Calculated properties

silicon dangling-bond site (two N and one O back-bonds) occupied by P, near the interface of a Si2N2O layer on Si(001), 3.4 angstroms inside the Si2N2O (amorphous) from interface 2
functional: r²SCAN
remark: one site in one model; not checked against measurements
passivation reaction energy (negative if exothermic) exchanging atoms with black P and Si (Fermi level at mid-gap of Si): 1.76 eV